DFT results

According to DFT-LDA, TlCoCl₃ [#194] (spins up-down-up-down) has a net magnetization of 0.0 μB per atom.
According to DFT-LDA, Hf₂CrMn [#225] (-2% uniaxial strain along [111]) has a net magnetization of 0.5 μB per atom.
At the HSE06 hybrid DFT level, AgCo₄Ni₃ [#156] (-2.25% biaxial strain in the (0001) plane) (remark: doubtful: the run may have ended in a false, metastable or unconverged electronic or spin state) shows a net magnetization of 1.3 μB per atom.
According to rev-vdW-DF2+SOC, VSe₂ [#186] has a net magnetization of 0.3 μB per atom.
At the DFT (PBEsol) level, SmScSi [#139] (-1.2% biaxial strain in the (100) plane) shows a net magnetization of 2.0 μB per atom.
At the r2SCAN-L level, ReTe2Cl12 [P-1] shows a net magnetization of 0.2 μB per atom.
According to DFT (PBEsol), Li₃MgV₂Pd₁₈ [#107] has a net magnetization of 0.0 μB per atom.
At the WC level, MnCo₂ [#227] shows a net magnetization of 2.2 μB per atom.
According to DFT (PBEsol), Hf3Mn5Zn2 [Amm2] (remark: doubtful) has a net magnetization of 0.1 μB per atom.
At the HSE06 hybrid DFT level, Sr₂Fe₂O₅ [#57] (+1.6% uniaxial strain along [010], other dimensions held) shows a net magnetization of 1.1 μB per atom.
According to PBEsol+U+SOC, GdRhP [#109] has a net magnetization of 2.4 μB per atom.
At the DFT (PBEsol) level, Fe₂Pt₇ [#162] shows a net magnetization of 0.9 μB per atom.
According to SOGGA, NiCo₃B₂ [#42] has a net magnetization of 0.4 μB per atom.
At the HSEsol level, ordered VS₀.₅Se₁.₅ [#25] shows a net magnetization of 0.3 μB per atom.
According to DFT (PBEsol), Nb₂RuIrO₈ [#44] (+1.5% biaxial strain in the (001) plane, other dimensions held) has a net magnetization of 0.1 μB per atom.
At the HSE06 hybrid DFT level, Ag2Sb2MnS6 [C2/m] shows a net magnetization of 0.4 μB per atom.
At the r2SCAN meta-GGA level, NbMo2CrN2 [P4mm] (+2% biaxial strain in the (001) plane) (remark: doubtful) shows a net magnetization of 0.4 μB per atom.
According to DFT (PBEsol), IrAuF₆ [#148] has a net magnetization of 0.2 μB per atom.
According to DFT (PBEsol), UNCl [#129] (+3% uniaxial strain along [001]) has a net magnetization of 0.7 μB per atom.
In the lab, unstrained YCo3 (R-3m) shows a saturation moment per atom of 0.38 μB (crystalline, average Co moment). According to DFT (PBEsol), YCo₃ [#166] (+2.4% uniaxial strain along [0001], other dimensions held) has a net magnetization of 0.9 μB per atom.
At the r2SCAN-L level, UNi₅Al₂ [#139] shows a net magnetization of 0.2 μB per atom.
At the DFT (PBEsol) level, Mn₂Co₃Sn [#65] shows a net magnetization of 1.5 μB per atom.
According to WC, RuFe₂ZnC [#123] (+2.4% uniaxial strain along [001]) has a net magnetization of 0.8 μB per atom.
According to DFT (PBEsol), ScNb₄Fe₅ [#123] has a net magnetization of 0.3 μB per atom.
According to DFT-LDA, CsCl-type CoSi [#221] (-3% biaxial strain in the (001) plane) has a net magnetization of 0.2 μB per atom.
At the r2SCAN meta-GGA level, Ta2Mn3Al [P4/mmm] (-1.2% biaxial strain in the (110) plane) shows a net magnetization of 0.8 μB per atom.
According to r2SCAN+rVV10, Cs2MnF4 [I4/mmm] (remark: not the ground state) has a net magnetization of 0.7 μB per atom.
At the DFT (PBEsol) level, FeGa₂Al₆ [#189] (spins 120° spiral) shows a net magnetization of 0.0 μB per atom.
At the LDA+U level, C₁₂H₂₄MnN₆O₂S₄ [#14] (at 4 GPa) shows a net magnetization of 0.1 μB per atom.
At the PBEsol0 level, CdMoF₆ [#148] (+1.6% biaxial strain in the (0001) plane, other dimensions held) shows a net magnetization of 0.2 μB per atom.
At the LDA (VWN) level, FeCoIn [#194] shows a net magnetization of 1.1 μB per atom.
At the DFT (PBEsol) level, CaMnCl₆ [#148] shows a net magnetization of 0.4 μB per atom.